Within r²SCAN+rVV10, with independent particles, MnCuGa [P63/mmc] is found to have a film's extinction coefficient k at 365 nm of 3.14 and a film's refractive index n at 365 nm of 2.43.

Ga4Ni4Ca3 [I-43m] was studied in r²SCAN, with independent particles, where its film's extinction coefficient k at 365 nm equals 2.14 and its film's refractive index n at 365 nm equals 1.93.

Within r²SCAN, with independent particles, Ni6MnAs [P4/mmm] is found to have a film's extinction coefficient k at 365 nm of 2.96 and a film's refractive index n at 365 nm of 1.92.

Within r²SCAN, with independent particles, Sn2Sc [I41/amd] is found to have a film's extinction coefficient k at 365 nm of 3.16 and a film's refractive index n at 365 nm of 2.34.

Within r²SCAN+U with the gap of HSE06, with independent particles, MoNa3O4 [Pmn21] is found to have a film's extinction coefficient k at 365 nm of 0.09 and a film's refractive index n at 365 nm of 1.87.

Within r²SCAN+U with the gap of HSE06, with independent particles, Ti2Fe4O9 [Cc] is found to have a film's extinction coefficient k at 365 nm of 0.48 and a film's refractive index n at 365 nm of 2.56.

Within r²SCAN, with independent particles, Hf2NiN2 [I4/mmm] is found to have a film's extinction coefficient k at 365 nm of 1.33 and a film's refractive index n at 365 nm of 2.65.

Within r²SCAN, with independent particles, ZrHf3N [Cm] is found to have a film's extinction coefficient k at 365 nm of 2.58 and a film's refractive index n at 365 nm of 2.05.

Within r²SCAN, with independent particles, Ho5PS4 [I4/m] is found to have a film's extinction coefficient k at 365 nm of 0.63 and a film's refractive index n at 365 nm of 2.02.

Within r²SCAN, with independent particles, GaCoMnV [F-43m] is found to have a film's extinction coefficient k at 365 nm of 3.32 and a film's refractive index n at 365 nm of 3.13.

Y2CoRu3Si4 [P-4m2] was studied in r²SCAN, with independent particles, where its film's extinction coefficient k at 365 nm equals 1.83 and its film's refractive index n at 365 nm equals 2.42.

Ho5GaS4 [I4/m] was studied in r²SCAN, with independent particles, where its film's extinction coefficient k at 365 nm equals 1.50 and its film's refractive index n at 365 nm equals 1.95.

SnIn2Te [I-42d] was studied in r²SCAN+rVV10 with the gap of HSE06, with independent particles, where its film's extinction coefficient k at 365 nm equals 1.92 and its film's refractive index n at 365 nm equals 3.28.

Within r²SCAN with the gap of HSE06, with independent particles, KTaO3 [Pm-3m] is found to have a film's extinction coefficient k at 365 nm of 0.00 and a film's refractive index n at 365 nm of 2.34.

Ag3Pd [I4/mmm] was studied in r²SCAN, with independent particles, where its film's extinction coefficient k at 365 nm equals 2.24 and its film's refractive index n at 365 nm equals 1.55.

Within r²SCAN, with independent particles, Ir7Fe [Fm-3m] is found to have a film's extinction coefficient k at 365 nm of 3.89 and a film's refractive index n at 365 nm of 1.86.